With r2SCAN, we obtain for NaTeOF5 (P1, No. 1) a shear modulus of elasticity of 9 GPa and a modulus of elasticity in tension of 21 GPa.